Calculations on hexagonal NaBeSb in P6₃/mmc (for T = 600 K) with r²SCAN yield a lattice thermal conductivity κL of 2.8 W/(m K), a lattice thermal conductivity κ_pure of isotopically pure material of 2.8 W/(m K), a polycrystalline lattice thermal conductivity (100 nm grain size) of 2.3 W/(m K), a thermal diffusivity α (lattice only) of 1.6 mm²/s, an isochoric heat capacity Cv of 1.73 MJ/(m³ K) and a mode-heat-capacity-weighted average anharmonic linewidth as a percentage of frequency of 5.8.
With r2SCAN+rVV10, we obtain for SrIn2S4 in Cccm (at 600 K) a lattice thermal conductivity κL of 1.4 W/(m K), a lattice thermal conductivity κ_pure of isotopically pure material of 1.4 W/(m K), a polycrystalline lattice thermal conductivity (100 nm grain size) of 1.1 W/(m K), a thermal diffusivity α (lattice only) of 0.87 mm²/s, an isochoric heat capacity Cv of 1.58 MJ/(m³ K) and a mode-heat-capacity-weighted average anharmonic linewidth as a percentage of frequency of 5.3.
Calculations on CuCo2(AsO4)2 in P-1 (at 600 K) with r2SCAN+U yield a lattice thermal conductivity κL of 3.6 W/(m K), a lattice thermal conductivity κ_pure of isotopically pure material of 3.6 W/(m K), a polycrystalline lattice thermal conductivity (100 nm grain size) of 2.9 W/(m K), a thermal diffusivity α (lattice only) of 1.2 mm²/s, an isochoric heat capacity Cv of 3.13 MJ/(m³ K) and a mode-heat-capacity-weighted average anharmonic linewidth as a percentage of frequency of 4.0.
Calculations on orthorhombic Lu(OH)₂Cl in Pnma (for T = 300 K) with r2SCAN+rVV10 yield a κL along a of 2.4 W/(m K), a κL,b of 8.9 W/(m K) and a κ_lat (c axis) of 5.0 W/(m K).
With r2SCAN+rVV10, we obtain for monoclinic CeSe₂S in P2₁/m (for T = 600 K) a κL,b of 1.3 W/(m K).
Calculations on rhombohedral Zn₃ScAlO₆ in R3m (for T = 300 K) with r²SCAN yield a κL along a of 27 W/(m K), a κL,b of 27 W/(m K) and a κ_lat (c axis) of 11 W/(m K).
With r²SCAN, we obtain for triclinic Ca₂ZrTiSi₂O₁₀ in P1̄ (for T = 300 K) a lattice thermal conductivity κL of 3.3 W/(m K), a lattice thermal conductivity κ_pure of isotopically pure material of 3.3 W/(m K), a polycrystalline lattice thermal conductivity (100 nm grain size) of 2.7 W/(m K), a thermal diffusivity α (lattice only) of 1.4 mm²/s, an isochoric heat capacity Cv of 2.42 MJ/(m³ K) and a mode-heat-capacity-weighted average anharmonic linewidth as a percentage of frequency of 3.2.
With r2SCAN+rVV10, we obtain for rhombohedral CdAlBiTe in R3m (for T = 300 K) a lattice thermal conductivity κL of 6.2 W/(m K), a lattice thermal conductivity κ_pure of isotopically pure material of 6.2 W/(m K), a polycrystalline lattice thermal conductivity (100 nm grain size) of 3.1 W/(m K), a thermal diffusivity α (lattice only) of 5.2 mm²/s, an isochoric heat capacity Cv of 1.19 MJ/(m³ K) and a mode-heat-capacity-weighted average anharmonic linewidth as a percentage of frequency of 1.1.